Simulation summary

r²SCAN+rVV10 gives an isolated sheet of Pt3S3SeTe2 (remark: doubtful) a VBM depth below vacuum of 5.25 eV.
DFT-HSE06 predicts that HLuO2 (Pa-3) (on the lattice of HInO2) has a theoretical Eg of 6.97 eV.